DFT results

AlCaSrZn (F-43m, #216) by DFT (r2SCAN) → colour CIELAB (L*) 81, colour CIELAB (a*) -3, colour CIELAB (b*) -5, colour CIELAB (C*) 6
FeLiO6Sr3 (R-3c, #167) by r2SCAN+U → nearest neighbours (Fe–O) 1.88 Å, nearest neighbours (Li–O) 2.21 Å, nearest neighbours (Sr–O) 2.50 Å
CaLaNi (Cmcm, #63) by DFT (r2SCAN) → reflectance (450 nm) 50 %, reflectance (550 nm) 53 %, reflectance (633 nm) 59 %, reflectance (650 nm) 59 %
K3PaS6Sr2 (C2/m, #12) by r2SCAN+rVV10 → field gradient Vzz (Sr) 3.07 ×10²¹ V/m², field gradient's asymmetry (Sr) 0.03, quadrupole coupling size (Sr) 22.6 MHz, highest NQR line (Sr) 3.77 MHz, field gradient Vzz (Pa) 4.58 ×10²¹ V/m², field gradient's asymmetry (Pa) 0.32
Pt2STe3Y6 (C2/m, #12) by r2SCAN+rVV10 → energy of formation -1.61 eV/atom
Ag11SrZn (C2/m, #12) by DFT (r2SCAN) → unscreened plasma energy of free electrons 5.93 eV, least unscreened plasma energy over polarisations 5.22 eV, lowest plasmon 7.33 eV, plasmonic quality −ε1/ε2 at 633 nm 2.6, sunlight absorbed by an opaque piece 16 %, daylight through a 10 nm film 43 %
Al6LaY (R3m, #160) by DFT (r2SCAN) → permittivity at 633 nm (ε1) -2.2, permittivity at 633 nm (ε2) 31
Co3PdSe8 (C2/m) by r2SCAN+rVV10 → interband ε2 (3 eV) 12, interband ε2 (5 eV) 5.4